* amorphous In-Ga-Zn-O (In:Ga:Zn = 3:2:1), H atom (of a hydroxyl; nearest O at 0.979 and 1.97 Å; its O has Ga at 2.07 Å (which has 4 O), In at 2.20 Å (6 O), In at 2.26 Å (7 O)) at interstitial H (charge -1; as a hydroxyl; nearest metals Ga at 2.6 Å, Ga at 2.6 Å, In at 2.6 Å, Ga at 2.6 Å and In at 2.7 Å): HSE06 on r2SCAN geometries (remark: such values missed their lab check, which had only other elements; a learned potential made the glass; it may ionize in a larger cell; metals trap two of the electrons, and in HSE06 such forms are almost never as stable as charge +1) quadrupole coupling C_Q of ²H 0.256 MHz, field-gradient asymmetry η 0.04
* amorphous In-Ga-Zn oxide (In:Ga:Zn = 4:1:1), H atom (neighbours In at 1.86 Å (which has 4 O), In at 2.02 Å (5 O); nearest O at 2.47 and 2.57 Å) at interstitial H (charge -1; as H on metal; nearest metals In at 1.9 Å, In at 2.0 Å, In at 2.7 Å, In at 2.9 Å and In at 3.5 Å): r²SCAN (remark: such values missed their lab check, which had only other elements; a learned potential made the glass; usually not the lowest form at this charge) quadrupole coupling C_Q of ²H 0.037 MHz, field-gradient asymmetry η 0.82
* In-Zn-O in the amorphous phase (In:Zn at. ratio 1:2), H atom (of a hydroxyl; nearest O at 0.968 and 2.25 Å; its O has Zn at 1.96 Å (which has 5 O), Zn at 2.02 Å (4 O), Zn at 2.03 Å (4 O)) at interstitial H (charge +1; as a hydroxyl; nearest metals Zn at 2.5 Å, Zn at 2.6 Å, Zn at 2.6 Å, Zn at 2.7 Å and Zn at 2.9 Å): r²SCAN (remark: such values missed their lab check, which had only other elements; a learned potential made the glass) quadrupole coupling C_Q of ²H 0.289 MHz, field-gradient asymmetry η 0.02
* amorphous In-Ga-Zn-O (In:Ga:Zn = 1:4:1), H atom (of a hydroxyl; nearest O at 0.974 and 2.01 Å; its O has In at 2.11 Å (which has 5 O), In at 2.17 Å (5 O)) at interstitial H (charge -1; as a hydroxyl; nearest metals Ga at 2.5 Å, In at 2.7 Å, In at 2.8 Å, In at 3.2 Å and Ga at 3.2 Å): r²SCAN (remark: such values missed their lab check, which had only other elements; a learned potential made the glass; metals trap two of the electrons, and in HSE06 such forms are almost never as stable as charge +1) quadrupole coupling C_Q of ²H 0.268 MHz, field-gradient asymmetry η 0.09
* Ga-Zn-O in the amorphous phase (Ga:Zn at. ratio 1:5), H atom (neighbours Zn at 1.68 Å (which has 3 O), Zn at 1.73 Å (3 O); nearest O at 2.53 and 2.75 Å) at an O vacancy holding one H (charge -1; as H on metal; the missing O was bonded to 4 Zn; nearest metals Zn at 1.6 Å, Zn at 1.7 Å, Zn at 1.7 Å, Zn at 2.2 Å and Zn at 3.5 Å): r²SCAN (remark: such values missed their lab check, which had only other elements; a learned potential made the glass; metals trap two of the electrons, and in HSE06 such forms are almost never as stable as charge +1) quadrupole coupling C_Q of ²H -0.039 MHz, field-gradient asymmetry η 0.65
* amorphous In-Ga-Zn oxide (In:Ga:Zn = 2:3:1), H atom (neighbours Zn at 1.64 Å (which has 3 O), Zn at 1.66 Å (3 O); nearest O at 2.48 and 2.77 Å) at an O vacancy holding one H (charge -1; as H on metal; the missing O was bonded to 1 In, 1 Ga and 2 Zn; nearest metals Zn at 1.8 Å, Zn at 1.9 Å, Ga at 2.1 Å, In at 2.4 Å and In at 3.4 Å): r²SCAN (remark: such values missed their lab check, which had only other elements; a learned potential made the glass; metals trap two of the electrons, and in HSE06 such forms are almost never as stable as charge +1; the sign means little, as η is near 1) quadrupole coupling C_Q of ²H -0.044 MHz, field-gradient asymmetry η 0.89
* amorphous In-Ga-Zn oxide (In:Ga:Zn = 1:1:4), H atom (neighbours Ga at 1.64 Å (which has 3 O), Zn at 1.83 Å (3 O); nearest O at 2.80 and 2.80 Å) at an O vacancy holding one H (charge +1; as H on metal; the missing O was bonded to 1 In, 1 Ga and 2 Zn; nearest metals Ga at 1.8 Å, Zn at 2.0 Å, In at 2.5 Å, Zn at 2.6 Å and Ga at 3.2 Å): r²SCAN (remark: such values missed their lab check, which had only other elements; a learned potential made the glass) quadrupole coupling C_Q of ²H 0.060 MHz, field-gradient asymmetry η 0.42
* In-Zn-O in the amorphous phase (In:Zn at. ratio 2:1), H atom (neighbours Zn at 1.62 Å (which has 3 O), Zn at 1.67 Å (3 O); nearest O at 2.57 and 2.75 Å) at an O vacancy holding one H (charge -1; as H on metal; the missing O was bonded to 2 In and 2 Zn; nearest metals Zn at 2.1 Å, Zn at 2.2 Å, In at 2.5 Å, In at 2.5 Å and In at 3.2 Å): HSE06 on r2SCAN geometries (remark: such values missed their lab check, which had only other elements; a learned potential made the glass; the structure isn't a minimum in HSE06; it may ionize in a larger cell; metals trap two of the electrons, and in HSE06 such forms are almost never as stable as charge +1; includes a lasting rearrangement of the glass) quadrupole coupling C_Q of ²H 0.057 MHz, field-gradient asymmetry η 0.76
* amorphous In-Ga-Zn oxide (In:Ga:Zn = 1:3:6), H atom (of a hydroxyl; nearest O at 0.997 and 1.64 Å; its O has Zn at 2.01 Å (which has 4 O), Zn at 2.01 Å (4 O), Ga at 2.03 Å (5 O)) at interstitial H (charge +1; as a hydroxyl; nearest metals Zn at 2.3 Å, Zn at 2.4 Å, Ga at 2.5 Å, Zn at 2.6 Å and Ga at 2.7 Å): LAK on r2SCAN geometries (remark: such values missed their lab check, which had only other elements; a learned potential made the glass) quadrupole coupling C_Q of ²H 0.194 MHz, field-gradient asymmetry η 0.05
* In-Zn-O in the amorphous phase (In:Zn at. ratio 1:5), H atom (neighbours Zn at 1.71 Å (which has 3 O), Zn at 1.74 Å (3 O), Zn at 1.75 Å (3 O); nearest O at 2.47 and 2.60 Å) at interstitial H (charge -1; as H on metal; nearest metals Zn at 1.7 Å, Zn at 1.7 Å, Zn at 1.7 Å, Zn at 3.3 Å and Zn at 3.4 Å): HSE06 on r2SCAN geometries (remark: such values missed their lab check, which had only other elements; a learned potential made the glass; usually not the lowest form at this charge) quadrupole coupling C_Q of ²H -0.056 MHz, field-gradient asymmetry η 0.81
* In2O3 (amorphous), H atom (neighbours In at 1.88 Å (which has 4 O), In at 2.04 Å (5 O); nearest O at 2.52 and 2.69 Å) at an O vacancy holding two H (charge +2; as one H on metal and a hydroxyl; the missing O was bonded to 3 In; nearest metals In at 2.2 Å, In at 2.3 Å, In at 2.4 Å, In at 3.2 Å and In at 3.2 Å): HSE06 on r2SCAN geometries (remark: such values missed their lab check, which had only other elements; a learned potential made the glass) quadrupole coupling C_Q of ²H 0.048 MHz, field-gradient asymmetry η 0.32
* In-Zn-O in the amorphous phase (In:Zn at. ratio 5:1), H atom (neighbours In at 1.85 Å (which has 3 O); nearest O at 2.65 and 2.69 Å) at an O vacancy holding two H (charge 0; as two H on metals; the missing O was bonded to 3 In; nearest metals In at 1.8 Å, In at 2.3 Å, In at 2.4 Å, In at 3.1 Å and In at 3.3 Å): r²SCAN (remark: such values missed their lab check, which had only other elements; a learned potential made the glass) quadrupole coupling C_Q of ²H 0.038 MHz, field-gradient asymmetry η 0.28
* Ga-Zn-O in the amorphous phase (Ga:Zn at. ratio 5:1), H atom (neighbours Ga at 1.56 Å (which has 3 O); nearest O at 2.53 and 2.61 Å) at an O vacancy holding one H (charge +1; as H on metal; the missing O was bonded to 2 Ga and 1 Zn; nearest metals Ga at 1.8 Å, Ga at 2.2 Å, Zn at 2.4 Å, Ga at 2.9 Å and Ga at 3.1 Å): LAK on r2SCAN geometries (remark: such values missed their lab check, which had only other elements; a learned potential made the glass) quadrupole coupling C_Q of ²H 0.090 MHz, field-gradient asymmetry η 0.04
* amorphous In-Ga-Zn-O (In:Ga:Zn = 1:3:2), H atom (neighbours Zn at 1.58 Å (which has 2 O), Ga at 1.83 Å (4 O); nearest O at 2.31 and 2.37 Å) at an O vacancy with one H 2.6 Å away (charge -1; as H on metal; the missing O was bonded to 1 Ga and 3 Zn; the metals nearest to the vacant site are Ga at 1.5 Å, Zn at 1.7 Å, Zn at 1.8 Å, Zn at 3.0 Å and Ga at 3.3 Å): LAK on r2SCAN geometries (remark: such values missed their lab check, which had only other elements; a learned potential made the glass; metals trap two of the electrons, and in HSE06 such forms are almost never as stable as charge +1) quadrupole coupling C_Q of ²H 0.080 MHz, field-gradient asymmetry η 0.18
* In-Zn-O in the amorphous phase (In:Zn at. ratio 1:1), H atom (neighbours Zn at 1.64 Å (which has 3 O), Zn at 1.65 Å (3 O); nearest O at 2.45 and 2.72 Å) at interstitial H (charge -1; as H on metal; nearest metals Zn at 1.6 Å, Zn at 1.7 Å, In at 3.3 Å, Zn at 3.5 Å and In at 3.6 Å): r²SCAN (remark: such values missed their lab check, which had only other elements; a learned potential made the glass; usually not the lowest form at this charge; the sign means little, as η is near 1) quadrupole coupling C_Q of ²H 0.050 MHz, field-gradient asymmetry η 0.99
* amorphous In-Ga-Zn-O (In:Ga:Zn = 1:2:1), H atom (neighbours Zn at 1.66 Å (which has 3 O), In at 1.87 Å (5 O); nearest O at 2.69 and 2.70 Å) at an O vacancy holding one H (charge +1; as H on metal; the missing O was bonded to 1 In and 2 Zn; nearest metals Zn at 1.9 Å, In at 1.9 Å, Zn at 1.9 Å, Ga at 3.5 Å and Ga at 3.7 Å): r²SCAN (remark: such values missed their lab check, which had only other elements; a learned potential made the glass; includes a lasting rearrangement of the glass) quadrupole coupling C_Q of ²H 0.074 MHz, field-gradient asymmetry η 0.10
* InGaZnO4 (amorphous, low density, 5.24 g/cm³), H atom (of a hydroxyl; nearest O at 0.969 and 2.25 Å; its O has Ga at 1.88 Å (which has 4 O), In at 2.18 Å (6 O)) at interstitial H (charge +1; as a hydroxyl; nearest metals Ga at 2.4 Å, In at 2.6 Å, Zn at 2.7 Å, Ga at 2.9 Å and Zn at 3.4 Å): r²SCAN (remark: such values missed their lab check, which had only other elements; a learned potential made the glass) quadrupole coupling C_Q of ²H 0.288 MHz, field-gradient asymmetry η 0.06
* amorphous In-Ga-Zn oxide (In:Ga:Zn = 2:1:2), H atom (neighbours Zn at 1.57 Å (which has 4 O); nearest O at 2.74 and 2.77 Å) at interstitial H (charge -1; as H on metal; nearest metals Zn at 1.6 Å, Ga at 2.9 Å, In at 3.0 Å, Zn at 3.0 Å and In at 3.5 Å): LAK on r2SCAN geometries (remark: such values missed their lab check, which had only other elements; a learned potential made the glass; usually not the lowest form at this charge) quadrupole coupling C_Q of ²H 0.064 MHz, field-gradient asymmetry η 0.03
* amorphous In-Ga-Zn oxide (In:Ga:Zn = 4:2:3), H atom (neighbours Ga at 1.57 Å (which has 3 O), Zn at 2.13 Å (3 O); nearest O at 2.52 and 2.53 Å) at an O vacancy with one H 2.7 Å away (charge -1; as H on metal; the missing O was bonded to 1 In, 1 Ga and 1 Zn; the metals nearest to the vacant site are Zn at 1.8 Å, In at 1.8 Å, In at 2.8 Å, In at 2.9 Å and Ga at 3.1 Å): HSE06 on r2SCAN geometries (remark: such values missed their lab check, which had only other elements; a learned potential made the glass; metals trap two of the electrons, and in HSE06 such forms are almost never as stable as charge +1) quadrupole coupling C_Q of ²H 0.073 MHz, field-gradient asymmetry η 0.12
* amorphous In-Ga-Zn-O (In:Ga:Zn = 2:1:3), H atom (neighbours Ga at 1.59 Å (which has 3 O); nearest O at 2.56 and 2.75 Å) at an O vacancy holding one H (charge -1; as H on metal; the missing O was bonded to 2 In and 1 Ga; nearest metals Ga at 2.0 Å, In at 2.4 Å, In at 2.4 Å, Zn at 3.1 Å and Ga at 3.1 Å): LAK on r2SCAN geometries (remark: such values missed their lab check, which had only other elements; a learned potential made the glass; it may ionize in a larger cell; metals trap two of the electrons, and in HSE06 such forms are almost never as stable as charge +1; includes a lasting rearrangement of the glass) quadrupole coupling C_Q of ²H 0.075 MHz, field-gradient asymmetry η 0.10
* In-Ga-O in the amorphous phase (In:Ga at. ratio 3:1), H atom (of a hydroxyl; nearest O at 0.977 and 1.97 Å; its O has In at 2.24 Å (which has 6 O), In at 2.40 Å (6 O), In at 2.47 Å (6 O)) at interstitial H (charge +1; as a hydroxyl; nearest metals In at 2.4 Å, In at 2.6 Å, In at 2.6 Å, In at 2.8 Å and In at 2.9 Å): r²SCAN (remark: such values missed their lab check, which had only other elements; a learned potential made the glass) quadrupole coupling C_Q of ²H 0.259 MHz, field-gradient asymmetry η 0.04
* In-Ga-O in the amorphous phase (In:Ga at. ratio 2:1), H atom (neighbours In at 1.89 Å (which has 5 O), In at 2.02 Å (5 O), In at 2.18 Å (5 O); nearest O at 2.53 and 2.58 Å) at an O vacancy holding one H (charge +1; as H on metal; the missing O was bonded to 3 In and 1 Ga; nearest metals In at 2.2 Å, In at 2.2 Å, In at 2.2 Å, Ga at 2.3 Å and Ga at 4.0 Å): r²SCAN (remark: such values missed their lab check, which had only other elements; a learned potential made the glass; the sign means little, as η is near 1) quadrupole coupling C_Q of ²H -0.035 MHz, field-gradient asymmetry η 0.90
* amorphous In-Ga-Zn-O (In:Ga:Zn = 3:1:1), H atom (neighbours In at 2.02 Å (which has 5 O), In at 2.11 Å (4 O); nearest O at 2.67 and 2.74 Å) at an O vacancy holding one H (charge -1; as H on metal; the missing O was bonded to 4 In; nearest metals In at 2.2 Å, In at 2.3 Å, In at 2.5 Å, In at 2.6 Å and Ga at 3.5 Å): r²SCAN (remark: such values missed their lab check, which had only other elements; a learned potential made the glass; it may ionize in a larger cell; metals trap two of the electrons, and in HSE06 such forms are almost never as stable as charge +1) quadrupole coupling C_Q of ²H -0.021 MHz, field-gradient asymmetry η 0.82
* In-Zn-O in the amorphous phase (In:Zn at. ratio 1:3), H atom (neighbours Zn at 1.58 Å (which has 2 O), Zn at 2.07 Å (5 O); nearest O at 2.47 and 2.55 Å) at an O vacancy holding one H (charge -1; as H on metal; the missing O was bonded to 1 In and 3 Zn; nearest metals Zn at 1.3 Å, In at 2.0 Å, Zn at 2.1 Å, Zn at 2.3 Å and Zn at 3.1 Å): HSE06 on r2SCAN geometries (remark: such values missed their lab check, which had only other elements; a learned potential made the glass; it may ionize in a larger cell; metals trap two of the electrons, and in HSE06 such forms are almost never as stable as charge +1) quadrupole coupling C_Q of ²H 0.059 MHz, field-gradient asymmetry η 0.12
* In-Ga-O in the amorphous phase (In:Ga at. ratio 1:1), H atom (of a hydroxyl; nearest O at 0.966 and 2.39 Å; its O has Ga at 1.90 Å (which has 5 O), In at 2.08 Å (5 O)) at interstitial H (charge +1; as a hydroxyl; nearest metals In at 2.5 Å, Ga at 2.5 Å, Ga at 2.7 Å, Ga at 3.1 Å and Ga at 3.1 Å): LAK on r2SCAN geometries (remark: such values missed their lab check, which had only other elements; a learned potential made the glass; includes a lasting rearrangement of the glass) quadrupole coupling C_Q of ²H 0.298 MHz, field-gradient asymmetry η 0.06
* amorphous In-Ga-Zn-O (In:Ga:Zn = 3:1:2), H atom (neighbours Zn at 1.84 Å (which has 3 O), Zn at 1.88 Å (3 O), In at 2.08 Å (5 O); nearest O at 2.89 and 3.02 Å) at an O vacancy holding two H (charge +2; as one H on metal and a hydroxyl; the missing O was bonded to 1 In and 2 Zn; nearest metals Zn at 1.9 Å, Zn at 2.0 Å, In at 2.1 Å, In at 3.3 Å and Ga at 3.4 Å): r²SCAN (remark: such values missed their lab check, which had only other elements; a learned potential made the glass) quadrupole coupling C_Q of ²H -0.030 MHz, field-gradient asymmetry η 0.46
* amorphous In-Ga-Zn oxide (In:Ga:Zn = 1:1:2), H atom (neighbours Ga at 1.62 Å (which has 3 O), Ga at 1.78 Å (4 O); nearest O at 2.48 and 2.50 Å) at an O vacancy with one H 3.1 Å away (charge -1; as H on metal; the missing O was bonded to 2 Ga and 1 Zn; the metals nearest to the vacant site are In at 1.8 Å, Zn at 2.1 Å, Ga at 2.7 Å, In at 3.0 Å and Ga at 3.1 Å): r²SCAN (remark: such values missed their lab check, which had only other elements; a learned potential made the glass; it may ionize in a larger cell; metals trap two of the electrons, and in HSE06 such forms are almost never as stable as charge +1) quadrupole coupling C_Q of ²H 0.082 MHz, field-gradient asymmetry η 0.21
* Ga-Zn-O in the amorphous phase (Ga:Zn at. ratio 1:2), H atom (of a hydroxyl; nearest O at 0.971 and 2.42 Å; its O has Zn at 1.94 Å (which has 4 O), Zn at 2.04 Å (4 O), Zn at 2.14 Å (4 O)) at an O vacancy holding two H (charge +2; as one H on metal and a hydroxyl; the missing O was bonded to 1 Ga and 3 Zn; nearest metals Ga at 1.7 Å, Zn at 2.1 Å, Zn at 2.3 Å, Zn at 2.9 Å and Ga at 3.4 Å): LAK on r2SCAN geometries (remark: such values missed their lab check, which had only other elements; a learned potential made the glass) quadrupole coupling C_Q of ²H 0.281 MHz, field-gradient asymmetry η 0.06
* Ga-Zn-O in the amorphous phase (Ga:Zn at. ratio 1:1), H atom (of a hydroxyl; nearest O at 1.046 and 1.48 Å; its O has Ga at 1.86 Å (which has 4 O), Zn at 2.16 Å (4 O), Zn at 2.20 Å (4 O)) at interstitial H (charge -1; as a hydroxyl; nearest metals Ga at 2.3 Å, Zn at 2.4 Å, Zn at 2.6 Å, Zn at 2.7 Å and Zn at 2.9 Å): HSE06 on r2SCAN geometries (remark: such values missed their lab check, which had only other elements; a learned potential made the glass; metals trap two of the electrons) quadrupole coupling C_Q of ²H 0.107 MHz, field-gradient asymmetry η 0.14
* amorphous In-Ga-Zn-O (In:Ga:Zn = 10:1:1), H atom (of a hydroxyl; nearest O at 0.975 and 1.92 Å; its O has In at 2.10 Å (which has 6 O), In at 2.26 Å (6 O), In at 2.32 Å (5 O); H at 2.17 Å) at two interstitial H from a split H2 (charge 0; as one H on metal and a hydroxyl; the metals nearest to either H are In at 1.9 Å, In at 2.0 Å, In at 2.5 Å, In at 2.6 Å and In at 2.7 Å): LAK on r2SCAN geometries (remark: such values missed their lab check, which had only other elements; a learned potential made the glass) quadrupole coupling C_Q of ²H 0.262 MHz, field-gradient asymmetry η 0.04
* amorphous Ga-Zn oxide (Ga:Zn = 2:1), H atom (neighbours Ga at 1.56 Å (which has 3 O); nearest O at 2.66 and 2.70 Å) at an O vacancy holding one H (charge +1; as H on metal; the missing O was bonded to 3 Ga; nearest metals Ga at 1.6 Å, Ga at 2.7 Å, Ga at 3.2 Å, Ga at 3.4 Å and Zn at 3.4 Å): HSE06 on r2SCAN geometries (remark: such values missed their lab check, which had only other elements; a learned potential made the glass) quadrupole coupling C_Q of ²H 0.073 MHz, field-gradient asymmetry η 0.09
* In-Ga-O in the amorphous phase (In:Ga at. ratio 1:5), H atom (neighbours Ga at 1.77 Å (which has 3 O), In at 1.86 Å (5 O); nearest O at 2.51 and 2.54 Å) at an O vacancy holding one H (charge -1; as H on metal; the missing O was bonded to 1 In and 2 Ga; nearest metals Ga at 1.3 Å, Ga at 2.0 Å, In at 2.2 Å, Ga at 3.5 Å and Ga at 3.6 Å): LAK on r2SCAN geometries (remark: such values missed their lab check, which had only other elements; a learned potential made the glass; metals trap two of the electrons, and in HSE06 such forms are almost never as stable as charge +1) quadrupole coupling C_Q of ²H 0.056 MHz, field-gradient asymmetry η 0.39